DFT results

Hf₀.₅Zr₀.₅O₂:Be (Pca2₁, 6.25% cation-site substitution, 3.12% of O sites vacant for charge balance), unstressed, one Hf₁₅Zr₁₅Be₂O₆₂ special quasi-random structure, single-domain, long axis labelled 1, positive 3 along the polarization relative to the fluorite parent phase by DFT-LDA (remark: not checked against measurements) -> elastic stiffness constant C11 348 GPa, elastic stiffness constant C22 384 GPa, elastic stiffness constant C33 401 GPa, elastic stiffness constant C23 139 GPa, elastic stiffness constant C13 123 GPa, elastic stiffness constant C12 142 GPa
(Li, Ga)-codoped w-ZnO with Li on 4.17% and Ga on 4.17% of cation sites, cell and ions relaxed to zero stress, one Zn₄₄Li₂Ga₂O₄₈ SQS cell, single ferroelectric domain by r²SCAN+rVV10 (remark: not checked against measurements) -> elastic stiffness constant C11 204 GPa, elastic stiffness constant C12 126 GPa, elastic stiffness constant C13 111 GPa, elastic stiffness constant C33 213 GPa, elastic stiffness constant C44 37 GPa
nitrogen-doped polar orthorhombic ZrO₂ (space group Pca2_1), N on 3.12% of anion sites, compensating V_O on 1.56% of O sites, (001) film, biaxial misfit strain -2%, Zr₃₂O₆₁N₂ computational cell, one domain, axis 1 longest, P defined relative to fluorite and pointing along axis 3 by GGA-PBEsol (remark: not checked against measurements) -> elastic stiffness constant C11 424 GPa, elastic stiffness constant C22 381 GPa, elastic stiffness constant C33 406 GPa, elastic stiffness constant C23 150 GPa, elastic stiffness constant C13 138 GPa, elastic stiffness constant C12 195 GPa
wurtzite Al₀.₈₃Sc₀.₁₇N with 12.5% La on the cation sublattice, cell and ions relaxed to zero stress, one Al₃₄Sc₈La₆N₄₈ SQS cell, single ferroelectric domain by r²SCAN+rVV10 (remark: not checked against measurements) -> elastic stiffness constant C11 251 GPa, elastic stiffness constant C12 136 GPa, elastic stiffness constant C13 114 GPa, elastic stiffness constant C33 236 GPa, elastic stiffness constant C44 77 GPa
(Zn, Hf)-codoped w-GaN with Zn on 16.7% and Hf on 16.7% of cation sites, (0001)-oriented film at +2% biaxial strain, single Ga₃₂Zn₈Hf₈N₄₈ special quasirandom structure, monodomain by r²SCAN+rVV10 (remark: not checked against measurements) -> elastic stiffness constant C11 276 GPa, elastic stiffness constant C12 118 GPa, elastic stiffness constant C13 108 GPa, elastic stiffness constant C33 233 GPa, elastic stiffness constant C44 84 GPa
HfO₂:Nd (Pca2₁, 6.25% cation-site substitution, 1.56% of O sites vacant for charge balance), one Hf₃₀Nd₂O₆₃ quasi-random supercell as a single-domain (111) film, equibiaxial strain of -2%, Voigt axes set with 1 on the long axis and 3 on the polarization vector counted from the fluorite structure by r²SCAN (remark: not checked against measurements) -> elastic stiffness constant C11 396 GPa, elastic stiffness constant C22 405 GPa, elastic stiffness constant C33 405 GPa, elastic stiffness constant C23 140 GPa, elastic stiffness constant C13 130 GPa, elastic stiffness constant C12 162 GPa
polar orthorhombic (Pca21) ZrO2 with Sc on 6.25% of the cation sites and compensating vacancies on 1.56% of the O sites, (111) film at -2% biaxial strain, one quasi-random Zr30Sc2O63 cell, single domain, axis 1 the long one and 3 along the polarization as counted from fluorite by DFT-LDA (remark: not checked against measurements) -> elastic stiffness constant C11 419 GPa, elastic stiffness constant C22 396 GPa, elastic stiffness constant C33 378 GPa, elastic stiffness constant C23 141 GPa, elastic stiffness constant C13 152 GPa, elastic stiffness constant C12 192 GPa
O-deficient orthorhombic Pca2_1 HfO₂ with uncompensated vacancies on 6.25% of the O sites, at zero stress, Hf₃₂O₆₀ supercell without domain walls, tensor axes: 1 long axis, 3 along P (P = 0 in fluorite) by DFT-LDA (remark: not checked against measurements) -> elastic stiffness constant C11 407 GPa, elastic stiffness constant C22 378 GPa, elastic stiffness constant C33 314 GPa, elastic stiffness constant C23 115 GPa, elastic stiffness constant C13 119 GPa, elastic stiffness constant C12 160 GPa
polar orthorhombic (Pca21) HfO2 with Zr on 25% of the cation sites, stress-free, one quasi-random Hf24Zr8O64 cell, single domain, axis 1 the long one and 3 along the polarization as counted from fluorite by r²SCAN+rVV10 (remark: not checked against measurements) -> elastic stiffness constant C11 405 GPa, elastic stiffness constant C22 412 GPa, elastic stiffness constant C33 399 GPa, elastic stiffness constant C23 133 GPa, elastic stiffness constant C13 118 GPa, elastic stiffness constant C12 157 GPa
wurtzite Ga₀.₇₅Sc₀.₂₅N with 12.5% Gd on the cation sublattice, cell and ions relaxed to zero stress, one Ga₃₀Sc₁₂Gd₆N₄₈ SQS cell, single ferroelectric domain by r²SCAN+rVV10 (remark: not checked against measurements) -> elastic stiffness constant C11 252 GPa, elastic stiffness constant C12 140 GPa, elastic stiffness constant C13 120 GPa, elastic stiffness constant C33 205 GPa, elastic stiffness constant C44 73 GPa
HfO₂:La (Pca2₁, 12.5% cation-site substitution, 3.12% of O sites vacant for charge balance), unstressed, one Hf₂₈La₄O₆₂ special quasi-random structure, single-domain, long axis labelled 1, positive 3 along the polarization relative to the fluorite parent phase by GGA-PBEsol (remark: not checked against measurements) -> elastic stiffness constant C11 299 GPa, elastic stiffness constant C22 351 GPa, elastic stiffness constant C33 355 GPa, elastic stiffness constant C23 131 GPa, elastic stiffness constant C13 121 GPa, elastic stiffness constant C12 119 GPa
Al,Ce-codoped polar orthorhombic (Pca2_1) Hf₀.₅Zr₀.₅O₂ with Al on 6.25% and Ce on 3.12% of the cation sites and compensating vacancies on 1.56% of the O sites, unstressed, one Zr₁₅Hf₁₄Al₂CeO₆₃ special quasi-random structure, single-domain, long axis labelled 1, positive 3 along the polarization relative to the fluorite parent phase by GGA-PBEsol (remark: not checked against measurements) -> elastic stiffness constant C11 332 GPa, elastic stiffness constant C22 367 GPa, elastic stiffness constant C33 355 GPa, elastic stiffness constant C23 125 GPa, elastic stiffness constant C13 108 GPa, elastic stiffness constant C12 137 GPa
ZrO₂:Yb (Pca2₁, 18.8% cation-site substitution, 4.69% of O sites vacant for charge balance), unstressed, one Zr₂₆Yb₆O₆₁ special quasi-random structure, single-domain, long axis labelled 1, positive 3 along the polarization relative to the fluorite parent phase by GGA-PBEsol (remark: not checked against measurements; the polar phase is strongly distorted) -> elastic stiffness constant C11 305 GPa, elastic stiffness constant C22 378 GPa, elastic stiffness constant C33 354 GPa, elastic stiffness constant C23 128 GPa, elastic stiffness constant C13 87 GPa, elastic stiffness constant C12 129 GPa
wurtzite Al₀.₈₃Sc₀.₁₇N with 8.33% In on the cation sublattice, cell and ions relaxed to zero stress, one Al₃₆Sc₈In₄N₄₈ SQS cell, single ferroelectric domain by GGA-PBEsol (remark: not checked against measurements) -> elastic stiffness constant C11 312 GPa, elastic stiffness constant C12 139 GPa, elastic stiffness constant C13 120 GPa, elastic stiffness constant C33 262 GPa, elastic stiffness constant C44 92 GPa
polar orthorhombic ZrO₂ (space group 29) with a cation-site Ce fraction of 12.5%, unstressed, one Zr₂₈Ce₄O₆₄ special quasi-random structure, single-domain, long axis labelled 1, positive 3 along the polarization relative to the fluorite parent phase by HSE (remark: not checked against measurements) -> elastic stiffness constant C11 322 GPa, elastic stiffness constant C22 394 GPa, elastic stiffness constant C33 391 GPa, elastic stiffness constant C23 136 GPa, elastic stiffness constant C13 102 GPa, elastic stiffness constant C12 130 GPa
HfO₂:Y (Pca2₁, 6.25% cation-site substitution, 1.56% of O sites vacant for charge balance), one Hf₃₀Y₂O₆₃ quasi-random supercell as a single-domain (111) film, equibiaxial strain of +1%, Voigt axes set with 1 on the long axis and 3 on the polarization vector counted from the fluorite structure by r²SCAN (remark: not checked against measurements) -> elastic stiffness constant C11 326 GPa, elastic stiffness constant C22 387 GPa, elastic stiffness constant C33 386 GPa, elastic stiffness constant C23 121 GPa, elastic stiffness constant C13 91 GPa, elastic stiffness constant C12 123 GPa